monoclinic InGaZnO₄ (indium gallium zinc oxide) (P2/m), Re on the Ga site, with its cations ordered, net spin 1 μB at charge +3 and 2 μB at charge +2 by HSE06 (remark: such barriers missed their lab check, and real ones can be far lower) → classical electron-capture energy barrier from the crossing of the configuration-coordinate curves, initial charge +3 0.16 eV, Marcus barrier height for electron trapping at the defect with charge +3 0.18 eV, Marcus hole-capture barrier, q = +2 0.01 eV